Simulation summary

PBEsol ΔSCF on r2SCAN geometries run on ZB InP, complex of a Si substitutional on In and an O substitutional on P (SiIn–OP), charge 0, atom: P with 1 Si at 2.28 Å and 3 In at 2.58 to 2.62 Å, 2.3 Å from the defect (remark: such values missed their lab check, which had only other elements; one k-point can split like atoms by about 0.3 eV) finished: EB(P 2p) − EB(P 2p, perfect crystal) = 0.28 eV